Calculated properties

Q: What does r2SCAN+rVV10 give for AlMeCl2 adsorbed on bare anatase TiO2(101) (adsorbed without dissociation, 0.86/nm²)?
A: The Bader net charge on the adsorbed molecule or its fragments is 0.14 e and the adsorption-induced change in vacuum level, ΔE_vac is 0.31 eV.

Q: What does rev-vdW-DF2 give for CO(ads) on CoSi₂(111) with Si termination and a precoverage of 16.1 Si/nm² (lateral cell area: 1.12 nm²)?
A: The net adsorbate charge (Bader partitioning of the electron density) is -0.44 e, the work function shift upon adsorption is -0.22 eV and the largest harmonic frequency of the adsorbed species is 1980 1/cm.

Q: What does r2SCAN+rVV10 give for Hf(NEtMe)4 adsorbed on bare β-Mo2N(001) (adsorbed without dissociation, 0.69/nm²) (remark: the surface is metastable, as it has a lower form)?
A: The Bader net charge on the adsorbed molecule or its fragments is -0.39 e and the Δφ upon adsorption is -1.11 eV.

Task: estimate the r2SCAN+rVV10 result for C2H4 adsorbed on α-quartz SiO2(0001) with 9.7 geminal silanols per nm² (coverage 0.70 per nm², intact).
Answer: Bader net charge on the adsorbed molecule or its fragments 0.01 e and adsorption-induced change in vacuum level, ΔE_vac -0.02 eV

Q: What does r2SCAN+rVV10 give for trisilylamine adsorbed on hydroxylated bixbyite Y2O3(111), with 3.1 bridging OH per nm² (adsorbed without dissociation, 0.52/nm²)?
A: The Bader net charge on the adsorbed molecule or its fragments is 0.05 e and the adsorption-induced change in vacuum level, ΔE_vac is 1.02 eV.

Q: What does r2SCAN+rVV10 give for MoOCl₄ on clean Si(100)-p(2×2) with buckled dimers (adsorbed without dissociation, 0.85/nm²) (remark: partly dissociated, with a bond stretched by over 18%; at best metastable, as a reacted form is lower in r2SCAN+rVV10)?
A: The Bader net charge on the adsorbed molecule or its fragments is -2.40 e, the adsorption-induced change in vacuum level, ΔE_vac is 0.35 eV and the absolute Hirshfeld spin moment of the adsorbate is 2.83 Bohr magnetons.

Task: estimate the rev-vdW-DF2 result for CCO_ads on molybdenum (111).
Answer: net adsorbate charge (Bader partitioning of the electron density) -1.89 e, ΔΦ upon adsorption (1 adsorbate per 1.2 nm²) 0.24 eV and largest harmonic frequency of the adsorbed species 1136 1/cm

Q: What does r2SCAN+rVV10 give for TiCl₄/Ge(111)-(2×2) adatom/rest-atom reconstruction (bare) (adsorbed without dissociation, 0.60/nm²) (remark: at best metastable, as a reacted form is lower in r2SCAN+rVV10)?
A: The Bader net charge on the adsorbed molecule or its fragments is -0.30 e and the adsorption-induced change in vacuum level, ΔE_vac is 0.71 eV.

Q: What does r2SCAN+rVV10 give for octafluorocyclobutane adsorbed on a free monolayer of WSe2 (coverage 0.66 per nm², intact)?
A: The Bader net charge on the adsorbed molecule or its fragments is -0.05 e and the adsorption-induced change in vacuum level, ΔE_vac is -0.04 eV.

Task: estimate the rev-vdW-DF2 result for RuF* on C-precovered Ru(0001), 3.9 C nm⁻² (lateral cell area: 1.02 nm²) (remark: the search may have missed a lower arrangement of the layer).
Answer: net adsorbate charge (Bader partitioning of the electron density) 0.12 e, work function shift upon adsorption 0.33 eV and largest harmonic frequency of the adsorbed species 629 1/cm

Task: estimate the r2SCAN+rVV10 result for RuCp2 adsorbed on β-Si3N4(0001) with 6.0 F and 6.0 NH per nm² (coverage 0.67 per nm², intact).
Answer: Bader net charge on the adsorbed molecule or its fragments 0.04 e and adsorption-induced change in vacuum level, ΔE_vac -0.17 eV

Task: estimate the r2SCAN+rVV10 result for the clean Ir(111) surface with adsorbed C6H5NH2 (adsorbed without dissociation, 0.98/nm²).
Answer: Bader net charge on the adsorbed molecule or its fragments -0.09 e and Δφ upon adsorption -1.79 eV